First-principles data

PBEsol with a finer k-mesh on r2SCAN+rVV10 geometries predicts that a T-phase (P4mm) PbTiO3 (001) layer between two grounded V (001) contacts (PbO-terminated film of 17 cation planes, bcc V electrodes coherently strained to the film, sharp interfaces, monodomain) (remark: the same calculation in HSE06 missed its lab check; the electrode is strained by up to 7.9%; carriers spilled into the film in r2SCAN+rVV10, so barriers and fields reflect a pinned band edge, not the interface) has an electron Schottky barrier height with polarization pointing away from the interface of 0.06 eV, an electron Schottky barrier height with polarization pointing toward the interface of 0.10 eV, a Φp (P pointing away from the interface) of 1.66 eV and a Φp (P pointing toward the interface) of 1.62 eV. LDA on r2SCAN+rVV10 geometries predicts that a shorted capacitor of tetragonal (P4mm) BaTiO3 (001) between Pt(001) electrodes (17 cation planes thick, ending in BaO, at -3% biaxial strain, fcc Pt strained to fit the film, single domain) (remark: the same calculation in HSE06 missed its lab check; an interface reacted) has an electron Schottky barrier height with polarization pointing away from the interface of 0.30 eV, an electron Schottky barrier height with polarization pointing toward the interface of 0.55 eV, a Φp (P pointing away from the interface) of 1.53 eV and a Φp (P pointing toward the interface) of 1.28 eV. spin-polarized r2SCAN+rVV10 on geometries relaxed without spin gives tetragonal (P4mm) PbTiO3(001) sandwiched between SrO-terminated SrVO3(001) electrodes under short-circuit conditions (17-cation-layer film, TiO2 termination, SrVO3 (cubic perovskite) strained to the film lattice, abrupt monodomain model) (remark: the same calculation in HSE06 missed its lab check; sensitive to spin; carriers spilled into the film in r2SCAN+rVV10, so barriers and fields reflect a pinned band edge, not the interface) an electron Schottky barrier height with polarization pointing away from the interface of 1.05 eV, an electron Schottky barrier height with polarization pointing toward the interface of -0.57 eV, a Φp (P pointing away from the interface) of 0.91 eV and a Φp (P pointing toward the interface) of 2.54 eV. PBEsol with a finer k-mesh on r2SCAN+rVV10 geometries gives a short-circuited Pt(111)/wurtzite AlN(0001)/Pt(111) capacitor (idealized single-domain stack with sharp interfaces, film of 16 cation planes, its in-plane lattice imposed on cubic close-packed Pt) (remark: the same calculation in HSE06 missed its lab check; an electrode reconstructed) an electron Schottky barrier height with polarization pointing away from the interface of 2.98 eV, an electron Schottky barrier height with polarization pointing toward the interface of 2.99 eV, a Φp (P pointing away from the interface) of 1.25 eV and a Φp (P pointing toward the interface) of 1.23 eV. TASK on r2SCAN+rVV10 geometries gives a shorted metal-ferroelectric-metal structure of Pca2_1 Hf0.5Zr0.5O2(111) with Ru(0001) as top and bottom electrodes (6 cation planes thick, ordered alloy, hcp Ru strained to fit the film, abrupt single-domain model, polarization counted from cubic fluorite, with 1 O added for each outermost cation at its top interface, polarized toward the top interface) (remark: the same calculation in HSE06 missed its lab check) an electron Schottky barrier height with polarization pointing away from the interface of 2.25 eV, an electron Schottky barrier height with polarization pointing toward the interface of 3.13 eV, a Φp (P pointing away from the interface) of 3.08 eV and a Φp (P pointing toward the interface) of 2.20 eV. PBEsol in Quantum ESPRESSO on r2SCAN+rVV10 geometries gives a capacitor at V = 0 (film: wurtzite GaN (0001), both electrodes: TaN (111) with Ta termination) (single-domain film of 8 cation layers, rocksalt TaN strained to the film lattice) (remark: the same calculation in HSE06 missed its lab check; an interface reacted; a band edge is near the Fermi level in r2SCAN+rVV10, so carriers may spill into the film; in GaN, electron barriers came out too high and hole barriers too low) an electron Schottky barrier height with polarization pointing away from the interface of 0.35 eV, an electron Schottky barrier height with polarization pointing toward the interface of -0.12 eV, a Φp (P pointing away from the interface) of 1.60 eV and a Φp (P pointing toward the interface) of 2.07 eV. LDA on r2SCAN+rVV10 geometries predicts that a shorted capacitor of tetragonal (P4mm) BaTiO3 (001) between Ir-ended IrAl(001) electrodes (17 cation planes thick, ending in TiO2, CsCl-type IrAl strained to fit the film, abrupt single-domain model) (remark: the same calculation in HSE06 missed its lab check; the electrode is strained by up to 6.2%; carriers spilled into the film in r2SCAN+rVV10, so barriers and fields reflect a pinned band edge, not the interface) has an electron Schottky barrier height with polarization pointing away from the interface of 0.16 eV, an electron Schottky barrier height with polarization pointing toward the interface of -0.27 eV, a Φp (P pointing away from the interface) of 1.61 eV and a Φp (P pointing toward the interface) of 2.03 eV. LDA on r2SCAN+rVV10 geometries predicts that a shorted capacitor of polar (Pca21) Hf0.5Zr0.5O2 (001) between W(110) electrodes (8 cation planes thick, ordered alloy, bcc W strained to fit the film, abrupt single-domain model, polarization counted from cubic fluorite, with 1 O added for each outermost cation at its top interface, polarized toward the top interface) (remark: the same calculation in HSE06 missed its lab check) has an electron Schottky barrier height with polarization pointing away from the interface of 1.21 eV, an electron Schottky barrier height with polarization pointing toward the interface of 1.17 eV, a Φp (P pointing away from the interface) of 2.77 eV and a Φp (P pointing toward the interface) of 2.81 eV.